When LiNbO3-type zinc metatitanate (R3c, #161) (wavelength: 1550) is calculated with crystal optics for second-harmonic generation (r2SCAN's bands, shifted to HSE06's gap), the walk-off of the best phase-matched direction at 1550 nm is 3.1 degrees, the birefringence at 1550 nm is 0.123 and the shortest phase-matched harmonic is 398 nm.